Cs4LiMn3Br12 (Im-3m) | r²SCAN+U+rVV10 | N_3d(EF) of Mn in states/(eV·Mn atom) 0.35 | N_4p(EF) of Br in states/(eV·Br atom) 0.30
Rb4ScSbCl12 (P4/mmm) | r²SCAN+rVV10 | first-neighbor distance r(Sb–Cl) 2.39 Å | first-neighbor distance r(Sc–Cl) 2.48 Å | first-neighbor distance r(Rb–Cl) 3.36 Å